Simulation summary

formula	system	functional	remark	result
the aqueous cleavage of the Si-Si bond of SiH2(OH)-SiH2SiH3 (a cluster model of silicon) by HF	3 further explicit waters, etchant at 1 mol/L, associative path	ωB97M-V/C-PCM//B3LYP-D4	this method missed its lab check	Gibbs energy barrier at 25 °C (largest rise from the reactants or any minimum reached first) 84.2 kJ/mol; log10 of the Eyring rate per bond in s⁻¹ (25 °C, 1 mol/L of etchant) -2.0
aqueous cleavage of the Si-O bond of Si(OH)3-OPO(OH)2 (a cluster model of phosphosilicate glass) by HF with H3O⁺	3 further explicit waters, etchant at 1 mol/L, its parts already together, associative path	ωB97M-V/C-PCM//B3LYP-D4	this method missed its lab check	Gibbs energy barrier at 25 °C (largest rise from the reactants or any minimum reached first) 40.1 kJ/mol; log10 of the Eyring rate per bond in s⁻¹ (25 °C, 1 mol/L of preassociated etchant) 5.8
the aqueous cleavage of the Si-O bond of Si(OH)3-OSi(OH)3 (a cluster model of SiO2) by NH3	3 further explicit waters, etchant at 1 mol/L, associative path	ωB97M-V/SMD//B3LYP-D4	this method missed its lab check	Gibbs energy barrier at 25 °C (largest rise from the reactants or any minimum reached first) 100.2 kJ/mol; log10 of the Eyring rate per bond in s⁻¹ (25 °C, 1 mol/L of etchant) -4.8; log10 of the second-order Eyring rate constant per bond in L mol⁻¹ s⁻¹ (25 °C, dilute limit) -4.8
the aqueous cleavage of the Si-Cl bond of Si(SiH3)3-Cl (a cluster model of silicon after a halogen's etch) by F⁻	4 further explicit waters, etchant at 1 mol/L, associative path	PBE0-D3(BJ)/SMD//B3LYP-D4	this method missed its lab check; rough, as its top isn't a saddle	Gibbs energy barrier at 25 °C (largest rise from the reactants or any minimum reached first) 42.5 kJ/mol; log10 of the Eyring rate per bond in s⁻¹ (25 °C, 1 mol/L of etchant) 5.3
the aqueous cleavage of the Si-C bond of Si(OH)3-CH(SiH3)2 (a cluster model of SiC or SiCO) by acid hydrolysis with H3O⁺	3 further explicit waters, etchant at 1 mol/L, dissociative path	ωB97M-V/SMD//B3LYP-D4	this method missed its lab check; probably too high, as the hydronium must stay beside the bond	Gibbs energy barrier at 25 °C (largest rise from the reactants or any minimum reached first) 178.1 kJ/mol; log10 of the Eyring rate per bond in s⁻¹ (25 °C, 1 mol/L of etchant) -18.4; log10 of the second-order Eyring rate constant per bond in L mol⁻¹ s⁻¹ (25 °C, dilute limit) -18.4
aqueous cleavage of the Ge-O bond of GeH2(GeH3)-OH (a cluster model of germanium) by HF2⁻	3 further explicit waters, etchant at 1 mol/L, an alternative to the lowest path found, associative path	LC-ωPBE-D3(BJ)/SMD//B3LYP-D4	this method missed its lab check; rough, as a constrained structure stands in for a saddle	Gibbs energy barrier at 25 °C (largest rise from the reactants or any minimum reached first) 60.5 kJ/mol
the aqueous cleavage of the Si-O bond of Si(CH3)3-OSi(CH3)3 by acid hydrolysis with H3O⁺	3 further explicit waters, etchant at 1 mol/L, direct path with no adduct	ωB97M-V/SMD//B3LYP-D4	this method missed its lab check; a structure keeps a stray imaginary mode; probably too high, as the hydronium must stay beside the bond	Gibbs energy barrier at 25 °C (largest rise from the reactants or any minimum reached first) 83.5 kJ/mol; log10 of the Eyring rate per bond in s⁻¹ (25 °C, 1 mol/L of etchant) -1.8; log10 of the second-order Eyring rate constant per bond in L mol⁻¹ s⁻¹ (25 °C, dilute limit) -1.8
Si–O bond cleavage in Si(OSiH3)2(OH)-OSiH3 (SiO2 cluster model) by two HF molecules in aqueous solution	3 further explicit waters, etchant at 1 mol/L, its parts already together, associative path	ωB97M-V/SMD//B3LYP-D4	this method missed its lab check	Gibbs energy barrier at 25 °C (largest rise from the reactants or any minimum reached first) 63.4 kJ/mol; log10 of the Eyring rate per bond in s⁻¹ (25 °C, 1 mol/L of preassociated etchant) 1.7
the aqueous cleavage of the Si-O bond of SiF2-O in the ring SiF2O(SiH2O) (a cluster model of strained SiO2) by F⁻	3 further explicit waters, etchant at 1 mol/L, an alternative to the lowest path found, associative path	PBE0-D3(BJ)/SMD//B3LYP-D4	this method missed its lab check; rough, as a constrained structure stands in for a saddle	Gibbs energy barrier at 25 °C (largest rise from the reactants or any minimum reached first) 51.3 kJ/mol
the aqueous cleavage of the Sn-O bond of Sn(OH)3-OGa(OH)2(H2O) (a cluster model of an oxide of In, Ga, Zn or Sn, such as IGZO or ITO) by HCl	3 further explicit waters, etchant at 1 mol/L, its parts already together, a path on which the metal first binds the new group	ωB97M-V/C-PCM//B3LYP-D4	this method missed its lab check; the metal has fewer neighbors than in many solids, so may react far more easily than its film; the metal may hold too few waters; ωB97M-V's barriers on metals are below measured ones; forms with a further bridge, which can be much lower, were left out	Gibbs energy barrier at 25 °C (largest rise from the reactants or any minimum reached first) 58.9 kJ/mol; log10 of the Eyring rate per bond in s⁻¹ (25 °C, 1 mol/L of preassociated etchant) 2.5
H3PO4 attack on a Si(CH3)3-NHSiH3 cluster representing SiCN with Si–N bond rupture in aqueous medium	3 further explicit waters, etchant at 1 mol/L, direct path with no adduct	LC-ωPBE-D3(BJ)/SMD//B3LYP-D4	this method missed its lab check; ωB97M-V's Si-N barriers are far below those from measured etch rates	Gibbs energy barrier at 25 °C (largest rise from the reactants or any minimum reached first) 46.9 kJ/mol; log10 of the Eyring rate per bond in s⁻¹ (25 °C, 1 mol/L of etchant) 4.6
HF attack on an Y(OH)F(H2O)-OY(OH)2(H2O) cluster representing Y2O3 with Y–O bond rupture in aqueous medium	3 further explicit waters, etchant at 1 mol/L, an alternative to the lowest path found, a path on which the metal first binds the new group	PBE0-D3(BJ)/SMD//B3LYP-D4	this method missed its lab check; the metal has fewer neighbors than in many solids, so may react far more easily than its film; the metal may hold too few waters; ωB97M-V's barriers on metals are below measured ones; forms with a further bridge, which can be much lower, were left out	Gibbs energy barrier at 25 °C (largest rise from the reactants or any minimum reached first) 45.1 kJ/mol
Si–N bond cleavage by F⁻ in the silicon nitride cluster model Si(NH2)3-N(SiH3)2 in aqueous solution	3 further explicit waters, etchant at 1 mol/L, associative path	ωB97M-V/C-PCM//B3LYP-D4	this method missed its lab check; ωB97M-V's Si-N barriers are far below those from measured etch rates	Gibbs energy barrier at 25 °C (largest rise from the reactants or any minimum reached first) 86.9 kJ/mol; log10 of the Eyring rate per bond in s⁻¹ (25 °C, 1 mol/L of etchant) -2.4
the aqueous cleavage of the Sc-N bond of Sc(OH)2(H2O)-NHSc(OH)2(H2O) (a cluster model of ScN) by F⁻	3 further explicit waters, etchant at 1 mol/L, a path on which the metal first binds the new group	r2SCAN-D4/SMD//B3LYP-D4	this method missed its lab check; the metal has fewer neighbors than in many solids, so may react far more easily than its film; the metal may hold too few waters; ωB97M-V's barriers on metals are below measured ones; forms with a further bridge, which can be much lower, were left out	Gibbs energy barrier at 25 °C (largest rise from the reactants or any minimum reached first) 36.6 kJ/mol; log10 of the Eyring rate per bond in s⁻¹ (25 °C, 1 mol/L of etchant) 6.4
aqueous cleavage of the Ti-N bond of Ti(NH2)3-NHTi(NH2)3 (a cluster model of a nitrogen-rich nitride of Ti) by water	3 further explicit waters, in pure water, hydrolysis	r2SCAN-D4/SMD//B3LYP-D4	this method missed its lab check; the metal has fewer neighbors than in many solids, so may react far more easily than its film; the metal may hold too few waters; ωB97M-V's barriers on metals are below measured ones; forms with a further bridge, which can be much lower, were left out	Gibbs energy barrier at 25 °C (largest rise from the reactants or any minimum reached first) 30.4 kJ/mol; log10 of the Eyring rate per bond in s⁻¹ (25 °C, in pure water) 7.5
acid hydrolysis of the In–P bond in the InP cluster model In(OH)2(H2O)-PH2 by aqueous H3O⁺	3 further explicit waters, etchant at 1 mol/L, hydrolysis	ωB97M-V/SMD//B3LYP-D4	this method missed its lab check; the metal has fewer neighbors than in many solids, so may react far more easily than its film; the metal may hold too few waters; ωB97M-V's barriers on metals are below measured ones	Gibbs energy barrier at 25 °C (largest rise from the reactants or any minimum reached first) 101.9 kJ/mol; log10 of the Eyring rate per bond in s⁻¹ (25 °C, 1 mol/L of etchant) -5.1
cleavage of the Si–Sn bond by aqueous OH⁻ in the Si(OH)3-SnH3 cluster model of SiGeSn	3 further explicit waters, etchant at 1 mol/L, associative path	r2SCAN-D4/SMD//B3LYP-D4	this method missed its lab check	Gibbs energy barrier at 25 °C (largest rise from the reactants or any minimum reached first) 53.5 kJ/mol; log10 of the Eyring rate per bond in s⁻¹ (25 °C, 1 mol/L of etchant) 3.4
H3O⁺-promoted hydrolysis of the Ge–O bond of the SiGe oxide model cluster Ge(OH)3-OSiH3 in water	3 further explicit waters, etchant at 1 mol/L, associative path	DLPNO-CCSD(T)/CBS//B3LYP-D4 plus ωB97M-V/SMD solvation	this method missed its lab check; probably too high, as the hydronium must stay beside the bond	Gibbs energy barrier at 25 °C (largest rise from the reactants or any minimum reached first) 68.8 kJ/mol; log10 of the Eyring rate per bond in s⁻¹ (25 °C, 1 mol/L of etchant) 0.7
cleavage of the Si–O bond by aqueous H2F3⁻ in the Si(OH)2F-OSi(OH)3 cluster model of SiO2	3 further explicit waters, etchant at 1 mol/L, associative path	r2SCAN-D4/SMD//B3LYP-D4	this method missed its lab check	Gibbs energy barrier at 25 °C (largest rise from the reactants or any minimum reached first) 30.8 kJ/mol; log10 of the Eyring rate per bond in s⁻¹ (25 °C, 1 mol/L of etchant) 7.4
GeHF2-GeH3 + CH3COOOH reaction (aqueous Ge-Ge oxidation, cluster model of Ge)	3 further explicit waters, etchant at 1 mol/L, an alternative to the lowest path found, one-step oxidation	PBE0-D3(BJ)/SMD//B3LYP-D4	this method missed its lab check; ωB97M-V's barriers for Ge and SiGe are far above those from measured etch rates	Gibbs energy barrier at 25 °C (largest rise from the reactants or any minimum reached first) 97.3 kJ/mol
aqueous oxidation of the Si-H bond of Si(SiH3)3-H (a cluster model of silicon) by H2O2 with HCl	3 further explicit waters, etchant at 1 mol/L, its parts already together, one-step oxidation	PBE0-D3(BJ)/SMD//B3LYP-D4	this method missed its lab check	Gibbs energy barrier at 25 °C (largest rise from the reactants or any minimum reached first) 117.2 kJ/mol; log10 of the Eyring rate per bond in s⁻¹ (25 °C, 1 mol/L of preassociated etchant) -7.7
cleavage of the Ga–O bond by aqueous OH⁻ in the Ga(OH)2(H2O)-OGa(OH)2(H2O) cluster model of Ga2O3	3 further explicit waters, etchant at 1 mol/L, hydrolysis	ωB97M-V/SMD//B3LYP-D4	this method missed its lab check; the metal has fewer neighbors than in many solids, so may react far more easily than its film; the metal may hold too few waters; ωB97M-V's barriers on metals are below measured ones; forms with a further bridge, which can be much lower, were left out	Gibbs energy barrier at 25 °C (largest rise from the reactants or any minimum reached first) 28.1 kJ/mol; log10 of the Eyring rate per bond in s⁻¹ (25 °C, 1 mol/L of etchant) 7.9
Si–C bond cleavage by aqueous OH⁻ in the low-k organosilicate cluster model SiF3-CH3	6 further explicit waters, etchant at 1 mol/L, an alternative to the lowest path found, associative path	PBE0-D3(BJ)/SMD//B3LYP-D4	this method missed its lab check	Gibbs energy barrier at 25 °C (largest rise from the reactants or any minimum reached first) 139.8 kJ/mol
the aqueous oxidation of the Si-Ge bond of Si(GeH3)(OH)2-GeH3 (a cluster model of SiGe) by HO2⁻	3 further explicit waters, etchant at 1 mol/L, multistep oxidation	LC-ωPBE-D3(BJ)/SMD//B3LYP-D4	this method missed its lab check; ωB97M-V's barriers for Ge and SiGe are far above those from measured etch rates	Gibbs energy barrier at 25 °C (largest rise from the reactants or any minimum reached first) 53.9 kJ/mol; log10 of the Eyring rate per bond in s⁻¹ (25 °C, 1 mol/L of etchant) 3.4